Formula	Space group	System	Functional	Result	measured
lanthanum oxyiodide (LaOI)	No. 129	-	r2SCAN+D4	smallest eigenvalue of the κ$_L$ tensor at 300 K (r2SCAN-BTE) 0.89 W/m-K; off-diagonal fraction κ$_{OD}$/κ$_L$ at 300 K (BTE, r2SCAN) 1 %; mean phonon Γ/ω (r2SCAN+vdW, 300 K) 1.7 %; κ$_{lat}$ anisotropy (most conductive over least conductive direction) at T = 300 K in r2SCAN with a dispersion correction 9.1; phonon mean free path at 50% cumulative lattice thermal conductivity at 300 K (BTE, r2SCAN) 32.0 nm; isotopically pure average lattice thermal conductivity at 300 K (r2SCAN, BTE) 5.73 W/m-K	-
CsTlBi$_2$S$_4$	No. 10	-	r2SCAN meta-GGA	computed E$_g$ (direct) 1.37 eV	-
Sc$_6$MoO$_{12}$	No. 148	temperature: 300	Boltzmann equation in PET-MAD, on a structure that the potential relaxed and DFT didn't	direction-averaged lattice thermal conductivity at 300 K from the phonon BTE with a machine-learning interatomic potential 4.28 W/m-K; κ$_L$ along the highest-κ$_L$ direction (BTE, MLIP, 300 K) 5.87 W/m-K; κ$_L$ along the lowest-κ direction at 300 K (MLIP, BTE) 3.48 W/m-K; ratio of largest to smallest principal lattice thermal conductivity at 300 K from the phonon Boltzmann equation with a machine-learnt potential 1.69; isotropic average of κ$_l$ at 300 K in the absence of isotopic disorder (MLFF-based Boltzmann transport calculation) 4.28 W/m-K; MLIP-predicted mean relative line width of the phonon modes at 300 K from the Peierls-Boltzmann equation 3.6 %	-
β-GaSe	P63/mmc	-	r2SCAN with independent particles and vdW-DF-cx's gap	ε$_∞$ (IPA) 8.67; spread in the absorption edge across light polarizations 1.12 eV	electronic permittivity = 5.76 (hexagonal, along c)
gamma-TiH	P42/mmc	-	r2SCAN meta-GGA	E$_f$ -0.4 eV atom⁻¹	-
Pb$_2$NiMnO$_6$	No. 146	-	r2SCAN+U	computed VBM–CBM gap 0.3 eV	-
Ge$_2$PoO$_6$	No. 162	-	an optimally tuned hybrid (PBE-based, with a spin-orbit correction)	computed E$_g$^dir − E$_g$ (optimally tuned hybrid) 0.14 eV	-
lithium tetrabromoaluminate	Cmcm	-	LDA, of the electrons alone	RI 1.890; linear birefringence 0.030	-